First-principles data

PBEsol run on triclinic Ir₈Te₃S₉ [P1] finished: energy of mixing from Ir2S3 and Ir2Te3 in the Pbcn structure = 148.1 meV/atom